First-principles data

## tetragonal Ag2PbS4Zn (space group #121), under 3 GPa
PET-OMat-S (machine-learned potential) results
lowest optical phonon at the zone centre (negative if imaginary): 39.96 cm⁻¹

## Sn3O4 (space group P21/c), +2% uniaxial strain along [001], other dimensions held
rVV10 results
lowest optical phonon at the zone centre (negative if imaginary): 69.47 cm⁻¹

## cubic AuHf3 (space group #223)
HSE06 results
lowest optical phonon at the zone centre (negative if imaginary): 75.16 cm⁻¹

## orthorhombic strontium dioxide (space group #63)
r2SCAN results
lowest optical phonon at the zone centre (negative if imaginary): 94.00 cm⁻¹

## rhombohedral Bi2GeS5Sn (space group #160)
r²SCAN+rVV10 results
remark: doubtful: differences from other cells or methods may come from unequal k-meshes, smearings or other settings
lowest optical phonon at the zone centre (negative if imaginary): 28.30 cm⁻¹

## Ca5Mg (space group P4/mmm)
PBEsol results
lowest optical phonon at the zone centre (negative if imaginary): 73.88 cm⁻¹
resistivity from phonons at 300 K (in the basal plane): 16.09 μΩ cm
resistivity from phonons at 300 K (along c): 16.44 μΩ cm
electron-phonon coupling constant λ: 0.202
electrons' mean free path at 300 K: 10.23 nm

## orthorhombic CaLaNi2Si4 (space group #38), under biaxial strain of +3% in the (100) plane, other dimensions fixed
r2SCAN results
lowest optical phonon at the zone centre (negative if imaginary): 98.38 cm⁻¹

## rhombohedral BaIPb (space group #166), uniaxially strained by +1% along [11-20]
MACE-MPA-0+D3(BJ) (machine-learned potential) results
lowest optical phonon at the zone centre (negative if imaginary): 35.35 cm⁻¹

## monoclinic CaGa2S2Te2 (space group #5)
HSE06 results
lowest optical phonon at the zone centre (negative if imaginary): 50.87 cm⁻¹

## cubic InOSn3 (space group #221), under biaxial strain of -2% in the (001) plane
SevenNet-l3i5 (machine-learned potential) results
lowest optical phonon at the zone centre (negative if imaginary): -312.4 cm⁻¹

## Ga2Al3As3Sb2 (space group Imm2), +1.5% biaxial strain in the (001) plane
r2SCAN results
lowest optical phonon at the zone centre (negative if imaginary): 56.22 cm⁻¹

## B2 InPd, uniaxially strained by +0.75% along [111]
SOGGA results
lowest optical phonon at the zone centre (negative if imaginary): 145.2 cm⁻¹

## orthorhombic CsFr3H4Pt2 (space group #38)
HISS results
lowest optical phonon at the zone centre (negative if imaginary): 22.67 cm⁻¹

## rhombohedral Al2Ga3P2Sb3 (space group #160), under biaxial strain of +0.5% in the (0001) plane
HSE06 results
lowest optical phonon at the zone centre (negative if imaginary): 38.90 cm⁻¹

## BaCa2SeO6 (space group R-3), +2% biaxial strain in the (0001) plane, other dimensions held
HSE06 results
lowest optical phonon at the zone centre (negative if imaginary): 87.72 cm⁻¹

## tetragonal CaInPt2Ti (space group #119)
r2SCAN results
lowest optical phonon at the zone centre (negative if imaginary): 69.80 cm⁻¹

## ZnS (space group R3m), +4.5% biaxial strain in the (0001) plane
PBEsol results
lowest optical phonon at the zone centre (negative if imaginary): 56.92 cm⁻¹

## trigonal Be2HgTe4Zn (space group #156)
r2SCAN results
lowest optical phonon at the zone centre (negative if imaginary): 22.61 cm⁻¹

## tetragonal Al2Se2Te (space group #109)
r2SCAN results
lowest optical phonon at the zone centre (negative if imaginary): 49.45 cm⁻¹
mean lattice thermal conductivity at 300 K: 3.747 W/(m K)
lattice thermal conductivity across the c axis at 300 K: 3.692 W/(m K)
lattice thermal conductivity along the c axis at 300 K: 3.857 W/(m K)
mean lattice thermal conductivity at 300 K with a single isotope of each element: 3.824 W/(m K)

## monoclinic MoNb3W2 (space group #10), uniaxially strained by +2.25% along [001]
r2SCAN results
lowest optical phonon at the zone centre (negative if imaginary): 104.3 cm⁻¹

## B2 ruthenium monosilicide, uniaxially strained by -1.2% along [111]
PET-OMAD-S (machine-learned potential) results
lowest optical phonon at the zone centre (negative if imaginary): 231.4 cm⁻¹

## Ti2TaAl9 (space group Fmmm)
PBEsol results
lowest optical phonon at the zone centre (negative if imaginary): 109.9 cm⁻¹
electron-phonon coupling constant λ: 0.142
electrons' mean free path at 300 K: 15.96 nm

## rhombohedral ordered Cd0.25Zn0.75O (space group #166)
PBEsol results
lowest optical phonon at the zone centre (negative if imaginary): 79.19 cm⁻¹

## tetragonal Li3O4U (space group #139), uniaxially strained by +1% along [100]
r2SCAN results
remark: doubtful
lowest optical phonon at the zone centre (negative if imaginary): 149.7 cm⁻¹